Computed values

[r2SCAN+rVV10] Ba2MgH6 (space group R-3m): bulk modulus = 39 GPa
[r2SCAN+rVV10] LiAlSiTe4 (space group I-4): bulk modulus = 25 GPa